Computed values

ordered In0.25Sc0.75N (P-6m2, hexagonal), [11-20]–[0001] shear strain: +2.25% by PBE+D3(BJ)-ATM → calculated Eg^dir 1.293 eV
In5AlN6 (P3m1), +0.75% biaxial strain in the (0001) plane by PBEsol+D3 → volume 14.9 Å^3/atom